Formula & Space group & Functional & Remark & Result \\
\hline
monoclinic In$_3$Bi$_2$ & C2/m, no. 12 & DFT-PBEsol & - & volume 31.4 Å³/atom \\
ZrNiSi4 & R-3m & DFT-PBEsol & doubtful: the average over energy may be far from the value at the Fermi level itself, and can even change the other way & electronic density of states near the Fermi level (within about 0.2 eV) 0.283 states/eV per atom \\